First-principles data

At the SevenNet-0 (machine-learned potential) level, CaLaRh2 (Fm-3m, #225) shows a lowest optical-branch frequency at the BZ center (negative for an imaginary mode) of 62.47 1/cm. At the HISS level, YMn2Ga2C (P4/mmm) shows an average DOS within approximately ±0.2 eV of the Fermi level of 0.299 states/eV per atom, a degree of spin polarisation around EF of -10.92 %, a shear modulus (VRH average) of 68.12 GPa, a Young's modulus (Voigt–Reuss–Hill average) of 165.8 GPa, a C11 of 206.4 GPa and a C12 of 62.82 GPa. According to PBEsol+D3(BJ), Mg2Ga2Se5 (P-3m1) has a directional harmonic mean hole mass ⟨1/mh*⟩⁻¹ of 0.456 m0. At the LDA level, Si3C2 (Cm, #8) (+1.6% (001) biaxial strain) shows an average DOS within approximately ±0.2 eV of the Fermi level of 0.161 states/eV per atom.